HSE06 on r²SCAN geometries predicts that a Zn atom (bonded to 4 O; 2.36 Å from the defect) at interstitial H (charge +1; as a hydroxyl; nearest metals Zn at 2.4 Å, Zn at 2.4 Å, Zn at 2.4 Å, Ga at 2.4 Å and In at 2.7 Å) in InGaZnO4 in a low-density amorphous state at 5.53 g/cm³ (remark: such values missed their lab check; a learned potential made the glass) has a ⁶⁷Zn quadrupole coupling constant (C_Q) of 23.2 MHz.

r²SCAN gives a Zn atom (bonded to 4 O at 1.93 to 2.10 Å) in amorphous In-Zn oxide (In:Zn = 1:5) (defect-free, quenched sample 1) (remark: such values missed their lab check; a learned potential made the glass; the sign means little, as η is near 1) a ⁶⁷Zn quadrupole coupling constant (C_Q) of -20.4 MHz and an asymmetry parameter η of the electric field gradient tensor of 1.

r²SCAN with semicore states predicts that a Zn atom (bonded to 4 O at 1.90 to 2.09 Å) in amorphous 1:1:4 indium-gallium-zinc oxide (defect-free, quenched sample 1) (remark: such values missed their lab check; a learned potential made the glass; the sign means little, as η is near 1) has a ⁶⁷Zn quadrupole coupling constant (C_Q) of -22.3 MHz.

HSE06 on r²SCAN geometries predicts that a Zn atom (bonded to 4 O; 3.70 Å from the defect) at an O vacancy (charge 0; the missing O was bonded to 4 Zn; nearest metals Zn at 1.5 Å, Zn at 1.9 Å, Zn at 2.2 Å, Zn at 2.3 Å and Zn at 3.3 Å) in amorphous In-Zn oxide (In:Zn = 1:3) (remark: such values missed their lab check; a learned potential made the glass; includes a lasting rearrangement of the glass; the sign means little, as η is near 1) has a ⁶⁷Zn quadrupole coupling constant (C_Q) of 22.8 MHz.

r²SCAN predicts that a Zn atom (bonded to 4 O; 3.96 Å from the defect) at an O vacancy (charge 0; the missing O was bonded to 1 Ga and 2 Zn; nearest metals Ga at 1.5 Å, Zn at 1.6 Å, Zn at 2.6 Å, Ga at 2.9 Å and Zn at 3.7 Å) in amorphous 1:3:6 indium-gallium-zinc oxide (remark: such values missed their lab check; a learned potential made the glass; includes a lasting rearrangement of the glass) has a ⁶⁷Zn quadrupole coupling constant (C_Q) of -12.8 MHz and an asymmetry parameter η of the electric field gradient tensor of 0.60.

r²SCAN gives a Zn atom (bonded to 4 O; 3.48 Å from the defect) (the higher in coupling of 2 such) at an O vacancy (charge 0; the missing O was bonded to 3 Ga; nearest metals Ga at 1.4 Å, Ga at 1.7 Å, Ga at 1.9 Å, Zn at 3.5 Å and Zn at 3.5 Å) in amorphous 1:3:2 indium-gallium-zinc oxide (remark: such values missed their lab check; a learned potential made the glass) a ⁶⁷Zn quadrupole coupling constant (C_Q) of 17.2 MHz and an asymmetry parameter η of the electric field gradient tensor of 0.58.

r²SCAN predicts that a Zn atom (bonded to 4 O; 3.92 Å from the defect) at interstitial H (charge -1; as H on metal; nearest metals Ga at 1.5 Å, Zn at 2.2 Å, Zn at 2.3 Å, Zn at 2.9 Å and Zn at 3.4 Å) in amorphous Ga-Zn-O with Ga:Zn = 1:2 (remark: such values missed their lab check; a learned potential made the glass; usually not the lowest form at this charge) has a ⁶⁷Zn quadrupole coupling constant (C_Q) of -12.7 MHz and an asymmetry parameter η of the electric field gradient tensor of 0.62.

HSE06 on r²SCAN geometries gives a Zn atom (bonded to 5 O; to 6 O without the defect; 3.11 Å from the defect) at interstitial H (charge -1; as a hydroxyl; nearest metals Zn at 2.5 Å, Ga at 2.9 Å, In at 2.9 Å, Ga at 2.9 Å and In at 3.0 Å) in amorphous 3:1:2 indium-gallium-zinc oxide (remark: such values missed their lab check; a learned potential made the glass; it may ionize in a larger cell; metals trap two of the electrons, and in HSE06 such forms are almost never as stable as charge +1) a ⁶⁷Zn quadrupole coupling constant (C_Q) of 12.6 MHz.